First-principles data

According to r2SCAN+rVV10, thallium calcium chloride (Pnma) has a magnetization M of 0.0 μB/atom.
At the r2SCAN level, Ga3Rb (I-4m2) shows a magnetization M of 0.0 μB/atom.
According to r2SCAN, ZrScLiO4 (Imma) has a magnetization M of 0.0 μB/atom.
According to r2SCAN+U+rVV10, Cr2KF5 (P21/m) has a magnetization M of 0.0 μB/atom.
According to r2SCAN, MnCuKS2 (I-4m2) has a magnetization M of 0.0 μB/atom.
According to r2SCAN+rVV10, stannite-type copper zinc silicon selenide has a magnetization M of 0.0 μB/atom.
At the PBE level, lithium hexafluorotitanate (P42/mnm) shows a magnetization M of 0.0 μB/atom.
At the r2SCAN level, NbSr2N3 (C2/c) shows a magnetization M of 0.0 μB/atom.